Computed values

Crystal & System & Method & Remark & Segregation energy from a substitutional site in bulk Mo (negative if bound) (most stable site) [eV] \\
\hline
Mo (bcc) grain boundary (Σ3, twist, (110) plane) with Pd solute & solute concentration at the boundary of 1 atom/0.84 nm² & RPBE & the same calculation in r2SCAN missed its lab check & -0.42 \\